Simulation summary

a Pca2_1 Hf0.5Zr0.5O2 (001) slab in vacuum (6 cation layers) (polar axis c, Hf and Zr in alternate planes, with 1 × (O added as a peroxide) on each face per 26 Å² cell, faces named by its polarization as cut) was studied in r2SCAN+rVV10 (remark: not checked against measurements; the film left that phase as it relaxed, and what it became depends on the search), where its d_1,2 (cation layers numbered from the P+ surface) equals 2.626 Å, its d_2,3 (cation layers numbered from the P+ surface) equals 2.644 Å, its d_3,4 (cation layers numbered from the P+ surface) equals 2.623 Å, its d_4,5 (cation layers numbered from the P+ surface) equals 2.644 Å and its d_5,6 (cation layers numbered from the P+ surface) equals 2.626 Å.
Within r2SCAN+rVV10, an isolated slab with 4 metal-atom layers built from bulk P42/nmc ZrO2 in the (110) orientation (indexed with a = 3.6 Å, b = 3.6 Å, c = 5.2 Å, no adsorbates, symmetry imposed) (remark: not checked against measurements; keeps its phase only while its symmetry is held) is found to have a vertical distance from cation layer 1 to cation layer 2, counted from the surface and averaged over the upper and lower faces of 2.605 Å and a vertical distance from cation layer 2 to cation layer 3, counted from the surface and averaged over the upper and lower faces of 2.581 Å.
a free-standing (010) film of 5 cation layers cut from non-polar orthorhombic (Pbcn) HfO2 (indexed on a 4.9 × 5.7 × 5.2 Å cell, bare) was studied in r2SCAN+rVV10 (remark: not checked against measurements), where its vertical distance from cation layer 1 to cation layer 2, counted from the surface and averaged over the upper and lower faces equals 2.795 Å and its vertical distance from cation layer 2 to cation layer 3, counted from the surface and averaged over the upper and lower faces equals 2.838 Å.